First-principles data

We ran HSE06 on a (0001) slab of RuV2 (slab thickness ca. 13 Å, Miller indices {111} in the underlying cubic lattice, Cr substitution at the outermost V positions) and found that its calculated energy gap is 0.00 eV.